Computed values

Compound	Space group	Case	Method	Remark	Result
aluminum arsenide	I4̄m2, tetragonal	Sn-for-As substitution, under +1.5% of biaxial strain in the (001) plane, 1 in 27	HSE06+D3(BJ)	doubtful: differences from other cells or methods may come from unequal k-meshes, smearings or other settings	calculated ε(lowest unoccupied) − ε(highest occupied) 0.226 eV; total magnetic moment per cell 1 μB; highest spin magnetic moment among all atomic sites 0.322 μB
In₄SbAs₃	P4̄3m, cubic	neutral As vacancy, 32-atom cell	DFT (PBEsol)	-	calculated ε(lowest unoccupied) − ε(highest occupied) 0.000 eV
Ga₂In₂SSe₃	P3m1, trigonal	Si-for-Ga substitution (next to 1 In and 3 Se), under +1% of biaxial strain in the (0001) plane (on the ordered crystal's own axes), 1 in 8	DFT-LDA	-	calculated ε(lowest unoccupied) − ε(highest occupied) 0.000 eV
graphite (carbon)	P6₃/mmc, hexagonal	neutral vacancy (site 2 of 2), 36-atom cell	rVV10	doubtful: the moment doesn't fit the electron count, so bands are partly filled on this k-mesh	calculated ε(lowest unoccupied) − ε(highest occupied) 0.000 eV